Calculated properties

HSE run on HfMoSi2C4 in P3m1, +1% biaxial strain in the (0001) plane finished: total energy per atom referenced to zero strain = 3.166 meV per atom, mean in-plane stress (negative in compression) = 4.096 GPa
LDA run on AlAsIn3P3 in #38, biaxially strained by +2.4% in the (010) plane finished: calculated minimum direct energy gap = 0.297 eV
MACE-MPA-0 (machine-learned potential) run on Nb2Tl in #139 finished: volume per atom = 19.4 Å³/atom
GGA-PBEsol run on MgCd3S2Se2 in Fmm2 finished: bulk elastic modulus = 55 GPa
PET-MAD-S 1.6 (machine-learned potential) run on Al5P3AsSb in R3m finished: frequency of the lowest Γ-point optical mode (negative values denote imaginary frequencies) = 50.78 cm^-1, directionally averaged lattice thermal conductivity κ_L at 300 K = 29.07 W/(m K), κ_L perpendicular to c at 300 K = 38.07 W/(m K), c-axis lattice thermal conductivity at 300 K = 11.06 W/(m K), average lattice thermal conductivity of the isotopically pure crystal at 300 K = 29.21 W/(m K)
r²SCAN run on Cu6TaVS8 in P-4m2 (remark: without LO-TO splitting) finished: ω_max(Γ) = 455 cm^-1
LDA run on zircon O4ScV (remark: doubtful: it includes the strain energy of another functional's geometry) finished: ΔE_f = -3.22 eV/atom
r²SCAN run on BeZn3Se3Te in R3m finished: ΔE_f = -0.72 eV/atom